1. tetragonal ZnLa2BaS5 (space group I4/mcm), Ce(La) defect, 1 in every 8 substituted: revM06 total magnetic moment per cell 1 Bohr magnetons, maximum local spin moment 1.010 Bohr magnetons
2. tetragonal NbCs2SeCl5 (space group I4mm), Br(Se) defect, 1 in every 4 substituted: MS0 total magnetic moment per cell 1 Bohr magnetons, maximum local spin moment 0.785 Bohr magnetons
3. rhombohedral Mn2La3Sb3O14 (space group R-3m), Sn(Sb) defect, 1 in every 6 substituted: HISS total magnetic moment per cell 19 Bohr magnetons
4. orthorhombic iron dititanate (space group Cmcm), O(i)^{0} defect, 48-atom supercell: PBEsol total magnetic moment per cell 26 Bohr magnetons, maximum local spin moment 3.567 Bohr magnetons
5. rhombohedral perovskite AlBiO3, Ta(Bi) defect, 1 in every 8 substituted: r2SCAN total magnetic moment per cell 1.999 Bohr magnetons
6. trigonal GaNiTlF6 (space group P312), Li(i)^{0} defect, 27-atom supercell: AM05 total magnetic moment per cell 5 Bohr magnetons, maximum local spin moment 1.440 Bohr magnetons
7. trigonal ZrTl2F6 (space group P-3m1), Cd(Tl) defect, 1 in every 6 substituted: r2SCAN total magnetic moment per cell 0.999 Bohr magnetons, maximum local spin moment 0.379 Bohr magnetons
8. rhombohedral AgBa2O6I (space group R-3), Ag(I)^{0} defect, 40-atom supercell: r2SCAN (remark: doubtful) total magnetic moment per cell 2 Bohr magnetons, maximum local spin moment 0.188 Bohr magnetons
9. trigonal PNO (space group P3_2), C(N) defect, dopant: C, 16.7%: PBEsol total magnetic moment per cell 1 Bohr magnetons, maximum local spin moment 0.390 Bohr magnetons
10. L12 Ni3Pt (space group Pm-3m), Rh(Pt) defect, 1 in every 8 substituted: PBEsol (remark: doubtful) total magnetic moment per cell 19.64 Bohr magnetons
11. AgSe2O5 (space group P-1), neutral Cu interstitial, 32-atom cell: optB88-vdW+U (remark: doubtful: a label or description may not fit the structure that was computed) total magnetic moment per cell 0.993 Bohr magnetons, maximum local spin moment 0.691 Bohr magnetons
12. pseudo-hollandite Cr5TlS8, V(Cr)^{0} defect (site 1 of 3), 28-atom supercell: r2SCAN (remark: not the ground state) total magnetic moment per cell 24 Bohr magnetons, maximum local spin moment 2.878 Bohr magnetons
13. orthorhombic Fe4Bi2O9 (space group Pbam), Cd(Bi) defect, 1 in every 4 substituted: SOGGA (remark: not the ground state; doubtful: the moment doesn't fit the electron count, so bands are partly filled on this k-mesh) total magnetic moment per cell 26.79 Bohr magnetons, maximum local spin moment 3.660 Bohr magnetons
14. β-tungsten disilicide, vanadium replacing silicon, 1 in every 18 substituted: r²SCAN+D3(BJ) total magnetic moment per cell 1.1 Bohr magnetons, maximum local spin moment 1.264 Bohr magnetons
15. trigonal TiNaKF6 (space group P312), V(F)^{0} defect, 27-atom supercell: PBEsol+U total magnetic moment per cell 1 Bohr magnetons, maximum local spin moment 0.935 Bohr magnetons
16. KYIn2I6 (space group R3), neutral In vacancy (site 2 of 2), 30-atom cell: r²SCAN+D3(BJ) total magnetic moment per cell 1 Bohr magnetons, maximum local spin moment 0.350 Bohr magnetons